Calculated properties

formula  space group  theory  volume per atom [Å^3/atom]
Cr1 K2 Sc1 Se4  P2/m  r²SCAN+rVV10  24.4